DFT results

Calculations on Sr$_2$ZnN$_2$ [I4/mmm, #139] with PBEsol yield a mean electron effective mass of 0.33 electron masses.
Calculations on B$_2$AsSb [R3m, #160] (ε_[0001] = -3%, uniaxial) with PBEsol yield a mean electron effective mass of 0.32 electron masses.
Calculations on PbZnS$_2$ [P-4m2, #115] with PBEsol yield a mean electron effective mass of 0.34 electron masses.
Calculations on Y$_2$AsPO$_8$ [I-4m2, #119] with PBE yield a mean electron effective mass of 0.66 electron masses.
With PBEsol, we obtain for K$_2$PtBr$_4$ (potassium tetrabromoplatinate(II)) [P4/mmm, #123] (-2% biaxial strain parallel to (001)) a mean electron effective mass of 0.62 electron masses.
With LDA, we obtain for cubic perovskite cesium cadmium fluoride (ε$_{biax}$ = +2% in the (001) plane, all other strains zero) a mean electron effective mass of 0.39 electron masses.
With PBEsol, we obtain for MgGeN2 [R-3m] a mean electron effective mass of 0.39 electron masses.
Experimentally, unstrained ZnTe (F-43m) has an electron mass of 0.12 m_e (average weighted mass). Calculations on ZnTe [F-43m] (-1% biaxial strain in the (001) plane) with PBEsol yield a mean electron effective mass of 0.09 electron masses.